In3Ga4AlAs8 in Pm
functional: HSE
formation enthalpy: -0.42 eV/atom

Si4 Ta3 Ti1 V4 in I4mm
functional: r²SCAN
formation enthalpy: -0.66 eV/atom